First-principles data

otherwise Cl-passivated Si(001)-(2×1) surface, band of the bend of SiH bonded to two Cl and Si (the lower in wavenumber of 2 such; one mode per cell) at the reacting site after the step SiHCl3(g) → SiHCl2* + Cl* (at the two atoms of one dimer (bare Si and bare Si)), supercell cross-section 2.4 nm² by DFT (PBEsol) (remark: not checked against measurements; the product may have lower forms) => IR intensity per cell with the field normal to the surface 44 km/mol
OH-terminated α-cristobalite SiO₂(101) with 4.9 single Si-OH groups per nm², band of the bend of OH bonded to Si (mixed with the Si-O stretch of OH bonded to Si; motion of the slab's own bonds; the higher in wavenumber of 2 such; 2 modes per cell) at the reacting site before the step O-SiMe3* + AlMe3 → O-AlMe2* + SiMe4 (earlier: SiMe3(NMe2) binds at O-H and loses NMe2 as HNMe2), supercell cross-section 1.6 nm² by r2SCAN+rVV10 (remark: not checked against measurements) => IR intensity per cell with the field normal to the surface 0.5 km/mol
bare iridium (111) substrate, band of the Ir-C stretch of CH2 bonded to C and Ir (one mode per cell) at the reacting site before the step Et* + H* → C2H6 (earlier: C2H6 dissociates at a bond to H), supercell cross-section 1.0 nm² by DFT (PBEsol) (remark: not checked against measurements) => IR intensity per cell with the field normal to the surface 0.3 km/mol
(0001)-oriented β-Si₃N₄ with 6.0 NH₂ and 6.0 NH surface species per nm², band of the rock of NH2 bonded to Hf and Si (mixed with the twist of NH2 bonded to Hf and Si; one mode per cell) at the reacting site after the step N-H* + HfI4 → N-HfI3* + HI, supercell cross-section 1.5 nm² by DFT (PBEsol) (remark: not checked against measurements; the product may have lower forms; less sure, as it couples to atoms that were held) => IR intensity per cell with the field normal to the surface 10 km/mol
bare W(110), band of the bend of NH bonded to C and two W (mixed with the bend of CH bonded to two C and W; the lower in wavenumber of 2 such; 2 modes per cell) at the reacting site after the step aniline → NHPh* + H* (aniline dissociates at a bond to H), 1.1 nm² cell by r2SCAN+rVV10 (remark: not checked against measurements; the product may have lower forms) => IR intensity per cell with the field normal to the surface 1.1 km/mol
hydroxylated α-Al₂O₃(0001) with a bridging OH density of 15.3 nm⁻², band of the antisymmetric Mo-F stretch of F bonded to Mo (one mode per cell) at the reacting site after the step O-H* + O-MoF5* → (O)2MoF4* + HF (earlier: MoF6 binds at O-H and loses F as HF), supercell cross-section 1.4 nm² by rev-vdW-DF2 (remark: not checked against measurements; the product may have lower forms; less sure, as it couples to atoms that were held) => IR intensity per cell with the field normal to the surface 0.1 km/mol
amorphous InGaZnO₄ surface with 6.9 OH groups per nm², band of the O-H stretch of hydrogen-bonded OH bonded to two Zn (one mode per cell) at the reacting site after the step O-H* + WF6 → O-WF5* + HF, supercell cross-section 1.2 nm² by rev-vdW-DF2 (remark: not checked against measurements; one small patch, and a learned potential made the glass; the product may have lower forms) => IR intensity per cell with the field normal to the surface 66 km/mol
bare Mo(110), band of the symmetric Mo-O stretch of O bonded to three Mo (one mode per cell) at the reacting site after the step OMe* → O* + CH3* (earlier: OMe is adsorbed alone), 1.1 nm² cell by r2SCAN+rVV10 (remark: not checked against measurements; the product may have lower forms) => IR intensity per cell with the field normal to the surface 4.3 km/mol
bare monoclinic HfO2(-111), band of the skeletal bend at Si bonded to two C, N and O (mixed with the antisymmetric Hf-O stretch of O bonded to two Hf and Si; the higher in wavenumber of 2 such; one mode per cell) at the reacting site after the step SiMe2(NMe2)2 → SiMe2(NMe2)* + NMe2*, 1.3 nm² cell by DFT (PBEsol) (remark: not checked against measurements; the product may have lower forms; less sure, as it couples to atoms that were held) => IR intensity per cell with the field normal to the surface 5.1 km/mol